elementary step *EtCp → *cyclo[C(CHCH3)CHCHCHCH] + *H over Rh(100) by harmonic transition-state theory on optB88-vdW//rev-vdW-DF2 (remark: the same calculation in rev-vdW-DF2 missed its lab check on barriers) -> log10(k_1/s⁻¹), forward step, T = 200 °C 10.3, log10(k_1/s⁻¹), forward step, T = 300 °C 10.6, log10(k_1/s⁻¹), forward step, T = 400 °C 10.9, log10 of the reverse rate constant in s⁻¹ at 300 °C, per site at unit coverages 6.5
reaction Al(CH3CH(CH2)CH3)3Br* + ZrBr3* → Al(CH3CH(CH2)CH3)2Br* + Zr(CH3CH(CH2)CH3)Br3* on Al-terminated D023-ZrAl3(110) by harmonic transition-state theory on rev-vdW-DF2 (remark: this method missed its lab check on barriers) -> log10 of the site-normalized forward rate constant in s⁻¹ at unit coverages, 200 °C 4.9, log10 of the site-normalized forward rate constant in s⁻¹ at unit coverages, 300 °C 6.2, log10 of the site-normalized forward rate constant in s⁻¹ at unit coverages, 400 °C 7.1, log10 of the reverse rate constant in s⁻¹ at 300 °C, per site at unit coverages -0.9